ThCr2Si2-type Co₂Si₂Sr, on the lattice of LaCo2Si2 by DFT (PBEsol) => mean nearest-neighbour (NN) spacing 2.429 Å, mean bond length between the Sr site and its 16 nearest neighbours 3.155 Å
HgZnTe2 (R3m), on the lattice of CdZnTe2 by DFT (PBEsol) => mean nearest-neighbour (NN) spacing 2.676 Å, mean bond length between the Hg site and its 4 nearest neighbours 2.784 Å
MgZnSSe (P3m1), -1.5% biaxial strain in the (0001) plane, other dimensions held by DFT (PBEsol) => mean nearest-neighbour (NN) spacing 2.393 Å, shortest Se–X distance (X in the first shell) 2.418 Å, largest Se–ligand distance in the first coordination shell 2.480 Å
zinc(II) selenide, +2% biaxial strain in the (001) plane, other dimensions held by DFT (PBEsol) => mean nearest-neighbour (NN) spacing 2.470 Å, shortest Zn–X distance (X in the first shell) 2.470 Å, largest Zn–ligand distance in the first coordination shell 2.470 Å
rhombohedral MgSe₂Zn (R-3m, rhombohedral), +1.12% shear strain between [11-20] and [0001] by r2SCAN meta-GGA => mean nearest-neighbour (NN) spacing 2.665 Å, shortest Se–X distance (X in the first shell) 2.645 Å, largest Se–ligand distance in the first coordination shell 2.727 Å
tetragonal Hg₂MgTe₃ (I-4m2, tetragonal), on the lattice of MgCd2Te3 by DFT (PBEsol) => mean nearest-neighbour (NN) spacing 2.796 Å, mean bond length between the Hg site and its 4 nearest neighbours 2.816 Å
tetragonal BaCu₂S₂, +3% biaxial strain in the (001) plane, other dimensions held by DFT (PBEsol) => mean nearest-neighbour (NN) spacing 2.575 Å, shortest Cu–X distance (X in the first shell) 2.394 Å, largest Cu–ligand distance in the first coordination shell 2.394 Å
TiRu3 (I4/mmm), on the lattice of TiAl3 by DFT (PBEsol) => mean nearest-neighbour (NN) spacing 2.699 Å, mean bond length between the Ru site and its 12 nearest neighbours 2.810 Å
trigonal Hg₂STe (P3m1, trigonal), on the lattice of Cd2STe by DFT (PBEsol) => mean nearest-neighbour (NN) spacing 2.600 Å, mean bond length between the Hg site and its 4 nearest neighbours 2.676 Å
rhombohedral AlN₂Sc (R-3m, rhombohedral), -2.4% biaxial strain in the (0001) plane, other dimensions held by DFT (PBEsol) => mean nearest-neighbour (NN) spacing 2.073 Å, shortest N–X distance (X in the first shell) 2.045 Å, largest N–ligand distance in the first coordination shell 2.159 Å
rhombohedral perovskite potassium niobium oxide, -2.25% biaxial strain in the (0001) plane, other dimensions held by DFT (PBEsol) => mean nearest-neighbour (NN) spacing 2.074 Å, shortest O–X distance (X in the first shell) 1.906 Å, largest O–ligand distance in the first coordination shell 2.044 Å
BeZnS2 (P-4m2), +1% uniaxial strain along [100], other dimensions held by DFT (PBEsol) => mean nearest-neighbour (NN) spacing 2.174 Å, shortest Be–X distance (X in the first shell) 2.129 Å, largest Be–ligand distance in the first coordination shell 2.138 Å
trigonal calcium metaantimonate (P-31m, trigonal), on the lattice of PbSb2O6 by DFT (PBEsol) => mean nearest-neighbour (NN) spacing 2.079 Å, mean bond length between the Ca site and its 6 nearest neighbours 2.519 Å
rock-salt NbC (Fm-3m), +1.6% biaxial strain in the (001) plane, other dimensions held by DFT (PBEsol) => mean nearest-neighbour (NN) spacing 2.225 Å, shortest Nb–X distance (X in the first shell) 2.225 Å, largest Nb–ligand distance in the first coordination shell 2.261 Å
monoclinic CdS₄Zn₃ (Cm, monoclinic), on the lattice of CdZn3Se4 by DFT (PBEsol) => mean nearest-neighbour (NN) spacing 2.457 Å, mean bond length between the S site and its 4 nearest neighbours 2.494 Å
orthorhombic SiTaW (Ima2, orthorhombic), on the lattice of HfTaSi by DFT (PBEsol) => mean nearest-neighbour (NN) spacing 2.633 Å, mean bond length between the W site and its 15 nearest neighbours 3.069 Å
orthorhombic ruthenium diselenide (Pnnm, orthorhombic), on the lattice of FeSe2 by DFT (PBEsol) => mean nearest-neighbour (NN) spacing 2.341 Å, mean bond length between the Ru site and its 6 nearest neighbours 2.357 Å
Hf4CN3 (Pm-3m), on the lattice of Ti4CN3 by DFT (PBEsol) => mean nearest-neighbour (NN) spacing 2.112 Å, mean bond length between the Hf site and its 6 nearest neighbours 2.112 Å
rhombohedral FO₃Rb (R3m, rhombohedral) by r2SCAN meta-GGA (remark: doubtful) => mean nearest-neighbour (NN) spacing 1.877 Å, lattice parameter c 10.72 Å, mean bond length between the F site and its 3 nearest neighbours 2.370 Å
hexagonal Ga₂Y (P6/mmm, hexagonal), +3.6% biaxial strain in the (0001) plane, other dimensions held by DFT (PBEsol) => mean nearest-neighbour (NN) spacing 2.728 Å, shortest Y–X distance (X in the first shell) 3.207 Å, largest Y–ligand distance in the first coordination shell 3.207 Å
tetragonal BiCdK (P4/nmm, tetragonal), on the lattice of KCdSb by DFT (PBEsol) => mean nearest-neighbour (NN) spacing 3.169 Å, mean bond length between the Bi site and its 4 nearest neighbours 2.998 Å
rutile-type palladium(II) fluoride by DFT (PBEsol) (remark: doubtful) => mean nearest-neighbour (NN) spacing 2.089 Å
3R-CuO₂Rh, +1.6% biaxial strain in the (0001) plane, other dimensions held by r2SCAN meta-GGA => mean nearest-neighbour (NN) spacing 1.901 Å, shortest Rh–X distance (X in the first shell) 2.070 Å, largest Rh–ligand distance in the first coordination shell 2.070 Å
famatinite Cu₃S₄Sb (I-42m, tetragonal), +2.25% shear strain between [110] and [001] by DFT (PBEsol) => mean nearest-neighbour (NN) spacing 2.284 Å, shortest Cu–X distance (X in the first shell) 2.257 Å, largest Cu–ligand distance in the first coordination shell 2.267 Å